Q: What does ωB97X-D3(BJ) give for the product complex for the gas-phase silylation reaction ZrCl4 + SiH2Cl2 → Zr(SiHCl2)Cl3 + HCl (S = 0)?
A: The S − S(separated reactants) at 298 K and 1 bar is -142.5 J/(mol K), the Zr–Cl bond length (additional bond between the reactants) is 2.73 Å, the bond order (Mayer) of the additional Zr···Cl bonding interaction between the reactants is 0.39 and the total Hirshfeld charge of the reactant 1 fragment is -0.09 e.

Task: estimate the ωB97X-D3(BJ) result for an intermediate of the gas-phase ligand exchange Al(CH3CH(CH3)O)(CH3)2 + BH3 → AlH(CH3)2 + BH2OCH(CH3)2 (singlet, with both the old and the new bonds).
Answer: S − S(separated reactants) at 298 K and 1 bar -174.4 J/(mol K), Al–B bond length (additional bond between the reactants) 2.32 Å, bond order (Mayer) of the additional Al···B bonding interaction between the reactants 0.16 and total Hirshfeld charge of the reactant 1 fragment 0.20 e

Task: estimate the ωB97X-D3(BJ) result for the reactant complex of the gas-phase reaction HfI4 + cyclo[NHSiH2NHSiH2] → Hf(cyclo[NSiH2NHSiH2])I3 + HI (singlet; second reactant: a molecular model of a silazane ring of two Si; surface modeled: silicon nitride) (remark: a structure keeps a stray imaginary mode).
Answer: S − S(separated reactants) at 298 K and 1 bar -168.9 J/(mol K)

Task: estimate the ωB97X-D3(BJ) result for the reactant complex of the gas-phase reaction Zr(N(CH3)2)4 + cyclo[NHSiH2NHSiH2] → Zr(cyclo[NSiH2NHSiH2])(N(CH3)2)3 + HN(CH3)2 (singlet; second reactant: a molecular model of a silazane ring of two Si; surface modeled: silicon nitride) (remark: a structure keeps a stray imaginary mode).
Answer: S − S(separated reactants) at 298 K and 1 bar -219.3 J/(mol K)

Task: estimate the ωB97X-D3(BJ) result for the product complex of the gas-phase silylation MoBr4 + Si2H6 → Mo(SiH3)Br3 + SiH3Br (triplet).
Answer: S − S(separated reactants) at 298 K and 1 bar -132.0 J/(mol K), total Hirshfeld charge of the reactant 1 fragment 0.00 e and integrated spin density on the atoms of reactant 1 1.95

Task: estimate the ωB97X-D3(BJ) result for the reactant complex of the gas-phase reaction CH3C(O)OH + SiH(OSiH3)3 → H2 + Si(OSiH3)3(OC(O)(CH3)) (singlet; second reactant: a molecular model of a hydride; surface modeled: silica).
Answer: S − S(separated reactants) at 298 K and 1 bar -160.1 J/(mol K) and total Hirshfeld charge of the reactant 1 fragment 0.03 e

Task: estimate the ωB97X-D3(BJ) result for the gas-phase adduct of CuCl with Si2H6 preceding the silylation step that forms Cu(SiH3) and SiH3Cl (S = 0).
Answer: S − S(separated reactants) at 298 K and 1 bar -131.3 J/(mol K), Cu–H bond length (additional bond between the reactants) 1.61 Å, bond order (Mayer) of the additional Cu···H bonding interaction between the reactants 0.37 and total Hirshfeld charge of the reactant 1 fragment -0.08 e

Task: estimate the ωB97X-D3(BJ) result for the reactant complex of the gas-phase abstraction AlCl3 + H → AlCl2 + HCl (doublet).
Answer: S − S(separated reactants) at 298 K and 1 bar -79.6 J/(mol K), Al–H bond length (additional bond between the reactants) 2.10 Å, bond order (Mayer) of the additional Al···H bonding interaction between the reactants 0.27, total Hirshfeld charge of the reactant 1 fragment -0.13 e and integrated spin density on the atoms of reactant 1 0.28